Calculated properties

[r2SCAN+rVV10] AlAs(110) (F4̄3m)/InP(110) (F4̄3m) heterostructure: ΔE_v (AlAs relative to InP) = -0.20 eV
[r2SCAN+rVV10 with HSE06 band edges] IrO₂(101) (P4₂/mnm) contact to IrF₃(112̄0) (R3̄c) (remark: this method failed a lab check: a barrier's change between two metals on one substrate): Schottky barrier to the conduction band = 2.02 eV, Schottky barrier to the valence band = 1.21 eV
[r2SCAN with HSE06 band edges] PtSb on GaN(0001) (remark: this method failed its lab check): Schottky barrier to the conduction band = 1.00 eV, Schottky barrier to the valence band = 2.16 eV
[a dielectric-dependent hybrid with spin–orbit coupling] LaAl₀.₂₅Sc₀.₇₅O₃/AgTaO₃ heterojunction on AgTaO₃(001) (remark: this method failed a lab check: barrier for electrons): ΔE_c (AgTaO₃ relative to LaAl₀.₂₅Sc₀.₇₅O₃) = -2.412 eV
[r2SCAN+rVV10] NbGe₂(0001) (P6₂22) with a NdGa₂(0001) (P6/mmm) overlayer: work per unit area to separate the interface into two free surfaces = 2.61 J/m2, closest atomic contact across the interface = 2.83 Å, work function of NdGa₂ minus that of NbGe₂ = -0.99 eV
[r2SCAN+rVV10] InP(110) (F4̄3m) with a Ti₅Si₃(101̄0) (P6₃/mcm) overlayer: closest atomic contact across the interface = 2.43 Å, potential step due to the interface dipole = -0.71 eV
[DFT-r2SCAN] Ni3Si on diamond(001): interfacial energy = 3.49 J/m2
[r2SCAN+rVV10] WC(101̄0) (P6̄m2) with a BiOCl(001) (P4/nmm) overlayer (remark: an idealized interface; this method failed its lab check): clamped-ion interfacial 1/C = 6.7 m²/F, EOT adder in the frozen-ion approximation = 2.3 Å
[r2SCAN with HSE06 band edges] CdSe(0001̄) covered by NbSi₂ (remark: this method failed a lab check: a barrier's change between two contacts on one III–V crystal; this method failed a lab check: a barrier's change between two nitrides or other such compounds on Si or Ge): Schottky barrier to the conduction band = -0.07 eV, Schottky barrier to the valence band = 1.48 eV
[DFT-r2SCAN] O-terminated diamond(100) covered by ZrAl₃: interfacial energy = -3.19 J/m2
[r2SCAN+rVV10] AgGaTe₂(101) (I4̄2d) with a ZrGe₂(001) (Cmcm) overlayer (remark: this method failed a lab check: work of separation): work per unit area to separate the interface into two free surfaces = 0.88 J/m2
[HSE06 with spin–orbit coupling] InAsSb (Sb content 12.5%)/In₀.₃₁₂₅Ga₀.₆₈₇₅As₀.₁₈₇₅Sb₀.₈₁₂₅ heterojunction on InAs(001): ΔE_c (In₀.₃₁₂₅Ga₀.₆₈₇₅As₀.₁₈₇₅Sb₀.₈₁₂₅ relative to InAs₀.₈₇₅Sb₀.₁₂₅) = 0.591 eV, ΔE_v (InAs₀.₈₇₅Sb₀.₁₂₅ relative to In₀.₃₁₂₅Ga₀.₆₈₇₅As₀.₁₈₇₅Sb₀.₈₁₂₅) = -0.426 eV, calculated E_g(InAs₀.₈₇₅Sb₀.₁₂₅) = 0.136 eV, calculated E_g(In₀.₃₁₂₅Ga₀.₆₈₇₅As₀.₁₈₇₅Sb₀.₈₁₂₅) = 0.301 eV
[r2SCAN+rVV10] RhTe(101̄0) (P6₃/mmc) with an AuZn(110) (Pm3̄m) overlayer: work per unit area to separate the interface into two free surfaces = 1.43 J/m2, closest atomic contact across the interface = 2.49 Å, work function of AuZn minus that of RhTe = -0.11 eV
[r2SCAN+rVV10 with HSE06 band edges] P₂O₅(100) (Pnma)/Ca₄Sb₂O(001) (I4/mmm) heterostructure: ΔE_v (P₂O₅ relative to Ca₄Sb₂O) = -7.16 eV, ΔE_c (P₂O₅ relative to Ca₄Sb₂O) = -0.91 eV
[DFT-r2SCAN] Sr3Be on amorphous SiO2 (remark: a learned potential made the glass): effective metal work function = 2.894 eV, work function of the metal surface exposed by separating the interface = 2.542 eV
[r2SCAN+rVV10 with HSE06 band edges] PtIn₂(110) (Fm3̄m) contact to Cu₂SiS₃(010) (Cc) (remark: this method failed a lab check: a barrier's change between two metals on one substrate): Schottky barrier to the conduction band = 1.44 eV, Schottky barrier to the valence band = 1.07 eV